r2SCAN shifted to the HSE06 gap predicts that thallium bismuth fluoride (Tl5BiF8) (R-3m, #166) has a refractive index at long wavelengths of 1.79, an electronic permittivity of 3.20, a refractive index at 589 nm of 1.84, a birefringence at long wavelengths of 0.011, a birefringence at 589 nm of 0.010 and a Abbe number of 22.
r2SCAN + spin-orbit coupling gives RbGeClF2 (P2_1/m, #11) a valence spin splitting of 0.00 meV, a valence spin splitting coefficient α of 0.00 eV Å, a conduction spin splitting of 0.00 meV and a conduction spin splitting coefficient α of 0.00 eV Å.
r2SCAN+rVV10 predicts that rubidium plutonium selenide (Rb2Pu3Se6) (C2/m, #12) has a spin polarisation of current of 100 %.
r2SCAN+U predicts that Ti3Y3O8Se2 (P2_1/m, #11) has an electron mass (along b) of 0.84 m_e, an electron mass (along a) of 2.6 m_e and an electron mass (normal to the ab plane) of 42 m_e.